DFT results

crystal; space group; functional; remark; formation energy per atom [eV/atom]
Ge2SSe; P21/m; PET-OMat-S (machine-learned potential); doubtful: it includes the strain energy of another functional's geometry; -0.23